DFT results

indium gallium oxide (amorphous, 2 In per 1 Ga), O atom (bonded to 4 In; 2.77 Å from the defect) at interstitial H (charge -1; as H on metal; nearest metals In at 1.8 Å, In at 1.8 Å, Ga at 3.0 Å, Ga at 3.1 Å and In at 3.3 Å) by r²SCAN (remark: such values missed their lab check; a learned potential made the glass; usually not the lowest form at this charge) → C_Q(¹⁷O) 3.12 MHz, electric-field-gradient (EFG) asymmetry η 0.23
Ga1 In1 O4 Zn1 (P2/m, monoclinic), Sn_{Ga}-V_{In} complex, cation-ordered structure, In site coordinated by 6 O, average distance 2.19 Å, total magnetic moment 2 μB for q = 0 and 1 μB for q = -1 by HSE06 + one-dimensional multiphonon theory (remark: one charge is never the lowest (negative U); the same atoms are lower as another defect; the carrier changes its orbital on the way; from an extrapolated curve; such values missed their lab check badly, and real capture can be far faster) → direct multiphonon-emission cross section for conduction-band electron capture at 300 K, q = 0 1.4e-17 cm², direct multiphonon-emission cross section for conduction-band electron capture at 150 K, q = 0 5.6e-18 cm², direct multiphonon-emission cross section for conduction-band electron capture at 450 K, q = 0 2.5e-17 cm², C_n (300 K, direct multiphonon capture, defect charge q = 0 before capture) 3.2e-10 cm³/s, E_σ for electron capture near 300 K, initial charge state q = 0 0.04 eV